When Ba1 In1 Sb1 (space group P3m1) is calculated with DFT-HSE06, the calculated minimum direct band gap is 0.83 eV, the calculated band gap with SOC is 0.55 eV and the calculated minimum direct band gap with spin-orbit coupling is 0.70 eV. When Li3 Pu2 S6 U1 (space group C2/m) is calculated with DFT-HSE06, the calculated minimum direct band gap is 0.46 eV. We ran DFT-HSE06 on Cr2 Fe1 K1 O8 (space group C2/m) and found that its calculated minimum direct band gap is 3.14 eV. We ran r²SCAN+rVV10 on Au1 Cl2 Cs1 I2 (space group P21/c) and found that its calculated minimum direct band gap is 1.44 eV and its calculated band gap with SOC is 1.22 eV. We ran DFT-HSE06 on Br6 Pb1 Rb1 Tl1 (space group P312) and found that its calculated minimum direct band gap is 2.48 eV, its calculated band gap with SOC is 2.07 eV and its calculated minimum direct band gap with spin-orbit coupling is 2.42 eV. We ran DFT-HSE06 on CaCoN (space group P4/mmm) and found that its calculated minimum direct band gap is 0.76 eV. When Al1 F6 Li2 Na1 (space group R3) is calculated with DFT-HSE06, the calculated minimum direct band gap is 10.34 eV and the calculated band gap with SOC is 10.21 eV. We ran DFT-HSE06 on MgMoO4·H2O (space group P-1) and found that its calculated minimum direct band gap is 5.80 eV and its calculated band gap with SOC is 5.70 eV. We ran DFT-HSE06 on Sm(HCO2)3 (space group R3m) (remark: 4f levels left out) and found that its calculated minimum direct band gap is 5.97 eV. We ran DFT-HSE06 on K1 Se4 Sn2 (space group Cm) and found that its calculated minimum direct band gap is 2.26 eV, its calculated band gap with SOC is 2.03 eV and its calculated minimum direct band gap with spin-orbit coupling is 2.22 eV. We ran DFT-HSE06 on Bi1 Cd2 Na1 O4 (space group I-4m2) and found that its calculated minimum direct band gap is 1.45 eV, its calculated band gap with SOC is 0.70 eV and its calculated minimum direct band gap with spin-orbit coupling is 0.70 eV. When Cs2 I6 O18 Pt1 (space group R-3) is calculated with DFT-HSE06, the calculated minimum direct band gap is 4.04 eV, the calculated band gap with SOC is 3.86 eV and the calculated minimum direct band gap with spin-orbit coupling is 3.96 eV. When Gd3VO7 (space group C2221) is calculated with DFT-HSE06, the calculated minimum direct band gap is 2.97 eV. When Au2 Cs2 Te4 Zr1 (space group C222) is calculated with r²SCAN+rVV10, the calculated minimum direct band gap is 1.70 eV and the calculated band gap with SOC is 1.48 eV. When Cu1 F6 Pd1 Zn1 (space group P-31c) is calculated with DFT-r2SCAN, the calculated minimum direct band gap is 0.79 eV. When Br1 F8 H2 Rb1 (space group C2/m) is calculated with DFT-HSE06, the calculated minimum direct band gap is 5.10 eV, the calculated band gap with SOC is 4.92 eV and the calculated minimum direct band gap with spin-orbit coupling is 4.96 eV. We ran DFT-HSE06 on Ag1 Li1 Te3 U1 (space group Cmcm) and found that its calculated minimum direct band gap is 1.37 eV. We ran DFT-HSE06 on Ge (space group I4/mmm) and found that its calculated minimum direct band gap is 0.65 eV, its calculated band gap with SOC is 0.09 eV and its calculated minimum direct band gap with spin-orbit coupling is 0.54 eV. We ran DFT-HSE06 on C1 F1 K1 O3 Zn1 (space group P-6c2) and found that its calculated minimum direct band gap is 6.30 eV and its calculated band gap with SOC is 6.30 eV. We ran DFT-HSE06 on C24H40O2 (space group P-1) and found that its calculated minimum direct band gap is 5.42 eV and its calculated band gap with SOC is 5.42 eV. We ran DFT-HSE06 on Tl3NbS4 (space group I-43m) and found that its calculated minimum direct band gap is 3.13 eV, its calculated band gap with SOC is 2.60 eV and its calculated minimum direct band gap with spin-orbit coupling is 2.93 eV. Measurements on Tl3NbS4 (I-43m) find an optical gap of 2.5 eV (optical transmittance edge) and a band gap of 2.58 eV. When Nb1 O8 P2 Tl1 (space group C2/m) is calculated with DFT-HSE06, the calculated minimum direct band gap is 3.80 eV, the calculated band gap with SOC is 3.74 eV and the calculated minimum direct band gap with spin-orbit coupling is 3.80 eV. When Dy3 Ga1 O6 (space group Cmc21) is calculated with DFT-HSE06 (remark: 4f levels left out), the calculated minimum direct band gap is 5.47 eV. When Fe1 H5 Lu1 (space group Cmcm) is calculated with DFT-r2SCAN, the calculated minimum direct band gap is 1.56 eV.